Computed values

| Formula | Case | Functional | Remark | Distance from F to its nearest bonded Al neighbour [Å] | Longest F–Al bond length [Å] |
|---|---|---|---|---|---|
| fluorinated α-Al2O3(1-102) with 8.2 terminal and 8.2 bridging F per nm² | surface F atom (bonded to 2 Al; 0.1 Å below the adsorbate-free surface's top heavy atom) beside reacted HfCl4 (split into Cl3Hf (on F) and Cl (on Al)), adsorbate coverage of 0.82 per nm² | r2SCAN+rVV10 | the surface is metastable, as it has a lower form; other products may be lower | 1.77 | 1.78 |